delafossite CuScO₂ in R-3m, (11-20) surface plane, film 6.4 angstroms in thickness; hybrid DFT (HSE06); electron affinity χ 1.53 eV
rubidium hexafluororuthenate(V) in R-3m, (11-20) surface plane, film 11.7 angstroms in thickness; DFT (r2SCAN); electron affinity χ 6.51 eV
CuRbO₂ in Cmcm, (100) surface plane, film 9.7 angstroms in thickness; hybrid DFT (HSE06); electron affinity χ 2.04 eV
ScAsSe in Pnma, (001) surface plane, film 13.6 angstroms in thickness; DFT (LDA); electron affinity χ 4.70 eV
Pb₄SrSe₅ in Immm, (010) surface plane, film 9.2 angstroms in thickness; DFT (r2SCAN); electron affinity χ 3.25 eV
barium zinc oxide in Pna2₁, (100) surface plane, film 12.6 angstroms in thickness; hybrid DFT (HSE06); electron affinity χ 0.71 eV
wurtzite MgS in P63mc, (11-20) surface, 6.0 Å film; DFT (LDA); electron affinity χ 3.39 eV
TiRhP in P-62m, (10-10) surface, 5.4 Å film; vdW-DF-cx (remark: doubtful: the cell's symmetry or starting geometry may have kept it from a lower structure); electron affinity χ 3.62 eV